cyclo[CH(SiH$_2$)CHCHCHCH]* → cyclo[CH(SiH)CHCHCHCH]* + H* on the Mo/Si-terminated tetragonal MoSi$_2$(110) surface was studied in harmonic transition-state theory on r2SCAN+rVV10//rev-vdW-DF2 (remark: the same calculation in rev-vdW-DF2 missed its lab check on barriers), where its log10 of the forward rate constant in s⁻¹ (200 °C) equals 10.6, its log10 of the forward rate constant in s⁻¹ (300 °C) equals 11.1, its log10 of the forward rate constant in s⁻¹ (400 °C) equals 11.5 and its log10 of the backward rate constant in s⁻¹ (300 °C, per site at unit coverages) equals 11.8.

An F atom (in F3S; bonded to S, and to Hf of the surface; F-S 1.86 Å, F-surface Hf 2.26 Å) of reacted SF4 (split into F3S (on Hf and O) and F (on Hf)) on clean monoclinic HfO$_2$($\bar{1}$11) surface (surface coverage 0.76 nm⁻²) was studied in PBEsol ΔSCF on r2SCAN+rVV10 geometries (remark: its lab check passed, but had no case like this; other products may be lower), where its core-level F 1s binding energy (from the vacuum level of the adsorbate-free surface, calibrated to one measured line) equals 690.65 eV.